First-principles data

* (001) Au1 Si1 Y1 surface (Pnma, No. 62), t<sub>film</sub> = 3.9 Å: r2SCAN work function 2.73 eV
* Mg2Al2S2Se3, neutral Al-on-Mg antisite in a sheet, 36-atom cell: HSE06 (remark: doubtful) work function 2.80 eV